Simulation summary

| compound | space group | system | functional | remark | activation energy of diffusion at a fixed vacancy concentration [eV] |
|---|---|---|---|---|---|
| TiSi2 | Cmcm | Co migration by the vacancy mechanism, on Ti's site, paired with a vacancy of Ti, axes a < c < b | optB86b-vdW on r²SCAN geometries | the same calculation in r2SCAN missed its lab check; an upper bound; a lower path may be missing | 3.70 |
| RhSi | Pnma | Ni migration by the vacancy mechanism, on Si's site, paired with a vacancy of Si, axes b < a < c | optB86b-vdW on r²SCAN geometries | the same calculation in r2SCAN missed its lab check | 0.23 |
| rhodium aluminide (RhAl) | Pm-3m | vacancy-assisted Mn migration, on Al's site, paired with a vacancy of Al | optB86b-vdW on r²SCAN geometries | the same calculation in r2SCAN missed its lab check | 2.61 |
| Ru2Al3 | I4/mmm | vacancy-assisted W migration, on Al's site, paired with a vacancy of Al | optB86b-vdW on r²SCAN geometries | the same calculation in r2SCAN missed its lab check | 1.27 |